- gas-phase dissociative attachment (e + MoF5(NiPr2) → NiPr2 + MoF5⁻): ωB97M-V//ωB97X-D3(BJ) (remark: not checked against measurements) thermodynamic energy threshold E_thr at 0 K -1.55 eV
- ordered AlSb0.75As0.25 [P-43m], point defect I(As), an ordered alloy: r2SCAN+rVV10 unpaired-electron count n_unp at a net charge of +2 0.0, unpaired-electron count n_unp at a net charge of +1 1, unpaired-electron count n_unp at a net charge of 0 0.0, I site-projected magnetic moment inside the PAW augmentation sphere, defect charge +1 0.00 Bohr magnetons
- a-In-Ga-O (cation ratio In:Ga = 3:1), metal with a share of the trapped electrons at an O vacancy (charge 0): LAK on r2SCAN geometries (remark: such values missed their lab check, which had only other elements; a learned potential made the glass; most sites may ionize in a larger cell; some sites aren't minima in HSE06; some sites include a lasting rearrangement of the glass) mean magnitude of the ¹¹⁵In quadrupolar coupling constant C_Q over 36 sites where that atom is In 219 MHz, lower end of the range of ¹¹⁵In C_Q magnitudes at 36 indium sites 97 MHz, upper end of the range of ¹¹⁵In C_Q magnitudes at 36 indium sites 402 MHz, 1σ width of the distribution of indium-115 quadrupolar coupling (C_Q) magnitudes over 36 In sites 72 MHz, unsigned ¹¹⁵In QCC (C_Q), avg. of the 5 sites with In–O CN of 3 311 MHz, unsigned ¹¹⁵In QCC (C_Q), avg. of the 17 sites with In–O CN of 4 208 MHz
- free-standing wurtzite (P6_3mc) AlN(0001) slab with 7 cation layers, 2×2 cell, with 3 × (OH⁻ added on the positive face and H⁺ added on the negative face), doped with 1 Ga for Al per 33 Å² cell, dopants in the outermost cation layer at the polarization's positive face: PBEsol on r2SCAN+rVV10 geometries (remark: not checked against measurements) solution energy (taking up wurtzite GaN and giving off wurtzite AlN) 0.079 eV per Ga
- α-cristobalite SiO2(101) with 4.9 single silanols per nm², reaction O-V(NMe2)3* + H2O → O-V(NMe2)2(OH)* + HNMe2 (co-reactant's ligand exchange; following O-H* + V(NMe2)4 → O-V(NMe2)3* + HNMe2; the grafted V is bonded to one O of the surface), 1.63 nm² cell: transition-state theory on ωB97M-V//r2SCAN+rVV10 (remark: r2SCAN+rVV10 missed its lab check on barriers; the reference surface isn't in its lowest form; the reference surface relaxed to a lower form) common logarithm of the barrier-crossing frequency per free site, in s⁻¹, from the gas at 1 Torr and 100 °C 3.0, common logarithm of the barrier-crossing frequency per free site, in s⁻¹, from the gas at 1 Torr and 200 °C 2.5, common logarithm of the barrier-crossing frequency per free site, in s⁻¹, from the gas at 1 Torr and 300 °C 2.3, common logarithm of the barrier-crossing frequency per free site, in s⁻¹, from the gas at 1 Torr and 400 °C 2.1, log10 of the rate coefficient in s⁻¹ for crossing the barrier out of the adsorbed state at 100 °C 8.0, log10 of the rate coefficient in s⁻¹ for crossing the barrier out of the adsorbed state at 200 °C 8.8
- bulk ScF3 [Pm-3m], etch reaction ScF3(s) + 2 N2H4(g) → ScF3(N2H4)2(g): rev-vdW-DF2//r2SCAN+rVV10 (remark: only r2SCAN+rVV10 has a lab check's verdict) overall reaction energy per atom removed 0.76 eV
- gaseous Mo(EtCp)2: r2SCAN-D4//ωB97X-D3(BJ) (remark: the singlet is spin-contaminated, so the true gap may be twice this) relative energy of the singlet (triplet taken as zero) 33.1 kJ/mol
- amorphous phase of In-Ga-Zn-O with 2:1:3 cation stoichiometry, O atom (bonded to 1 In and 2 Ga; 3.84 Å from the defect) at an O vacancy (charge 0; the missing O was bonded to 3 In and 1 Zn; nearest metals In at 2.2 Å, In at 2.3 Å, Zn at 2.4 Å, Zn at 3.2 Å and Zn at 3.2 Å): DFT (r2SCAN) (remark: such values missed their lab check; a learned potential made the glass; it may ionize in a larger cell; includes a lasting rearrangement of the glass) ¹⁷O quadrupole coupling constant (C_Q) 5.26 MHz, EFG tensor asymmetry 0.52